formula; symmetry; system; theory; remark; ΔE_f [eV]
TaMo2SnS8; P-6m2; neutral Mo vacancy, 36-atom cell, from the pure elements; LDA; doubtful: it includes the strain energy of another functional's geometry; 5.83
BaPt2Sb2; C2/m; neutral Pt vacancy (next to 1 Pt and 4 Sb), 40-atom cell, from the pure elements; r²SCAN; -; 0.51
ordered In0.2Al0.8P0.8As0.2; Imm2, No. 44; neutral Va_Al (site 2 of 4), 30-site supercell, all Δμ = 0 relative to the elemental phases; GGA-PBEsol; doubtful; 4.25
Ag3In4Sn; P3m1, No. 156; neutral In_Sn, 32-site supercell, all Δμ = 0 relative to the elemental phases; BLYP; doubtful: it includes the strain energy of another functional's geometry; -0.34
CaNi8; I4/mmm, No. 139; neutral Va_Ni (next to 2 Ca and 10 Ni), Ca-rich case, periodic cell with 27 atoms; GGA-PBEsol; -; 0.84
ScMn4Al8; I4/mmm; neutral Al-on-Mn antisite, 26-atom cell, from the pure elements; SevenNet-0 (machine-learned potential); -; 0.21
ordered In0.625Ga0.375P0.75Sb0.25; Fmm2, No. 42; neutral Cu_i, 32-site supercell, all Δμ = 0 relative to the elemental phases; r²SCAN; doubtful: it includes the strain energy of another functional's geometry; 1.85
Mg3Y3IrAgCu; P3; neutral Cu-on-Mg antisite, 27-atom cell, from the pure elements; r²SCAN; -; 0.39
PtPd14Cu; Amm2, No. 38; neutral Pt_Pd (site 3 of 7), 48-site supercell, all Δμ = 0 relative to the elemental phases; GGA-PBEsol; -; -0.09
VFeRh14; P4/mmm; neutral Rh vacancy (site 4 of 5), 32-atom cell, from the pure elements; GGA-PBEsol; -; 2.35
Fe3Ir; Fm-3m, No. 225; neutral Fe_Ir, Ir-rich case, periodic cell with 32 atoms; r2SCAN+rVV10; -; 0.61
IrPt7; Fm-3m, No. 225; neutral H_i, Ir-rich case, periodic cell with 32 atoms; r²SCAN; -; 0.60
MgV2ZrO6; R3, No. 146; neutral Va_O (site 2 of 2), 40-site supercell, all Δμ = 0 relative to the elemental phases; r2SCAN+rVV10; -; 6.16
ordered Mg0.375Cd0.625S0.75Se0.25; Cm, No. 8; neutral Va_S (site 6 of 6), 32-site supercell, all Δμ = 0 relative to the elemental phases; HSE; doubtful: it includes the strain energy of another functional's geometry; 3.63
Ca2Pt4Zn3Ga; P-4m2, No. 115; neutral Va_Zn (4-fold site), 30-site supercell, all Δμ = 0 relative to the elemental phases; N12; doubtful: it includes the strain energy of another functional's geometry; 1.33
Pd6InSb; P4/mmm, No. 123; neutral In_Sb, 32-site supercell, all Δμ = 0 relative to the elemental phases; r2SCAN+SOC; doubtful: it includes the strain energy of another functional's geometry; -0.13
FeCoPt2; Cm, No. 8; neutral Pt_Co, 36-site supercell, all Δμ = 0 relative to the elemental phases; r²SCAN; doubtful: this method may have relaxed the cell to another structure than the given one; 0.22
ScNbSi; I4/mmm, No. 139; neutral Sc_Nb, 30-site supercell, all Δμ = 0 relative to the elemental phases; HSE; doubtful: it includes the strain energy of another functional's geometry; 0.24
CaIn2PbBr6; R3, No. 146; neutral Br_In (site 2 of 2), 30-site supercell, all Δμ = 0 relative to the elemental phases; r²SCAN; -; 1.72
Ti2GeN; R-3m; neutral Ge vacancy, 28-atom cell, from the pure elements; GAM; doubtful: it includes the strain energy of another functional's geometry; 2.56
In6GaNAs6; P1, No. 1; neutral As_In (site 3 of 6), 42-site supercell, all Δμ = 0 relative to the elemental phases; GGA-PBEsol; -; 1.51
CsHg2InTe4; I222; neutral Hg interstitial, 32-atom cell, from the pure elements; LDA; doubtful: it includes the strain energy of another functional's geometry; -0.02
Y2Pd3AgAl4; P-4m2, No. 115; neutral Va_Al (site 2 of 3), 30-site supercell, all Δμ = 0 relative to the elemental phases; HSE; doubtful: it includes the strain energy of another functional's geometry; 1.99
InGa5As3Sb3; Pmm2; neutral Sb vacancy (site 3 of 3), 24-atom cell, from the pure elements; r2SCAN+D3(BJ)-ATM; -; 2.92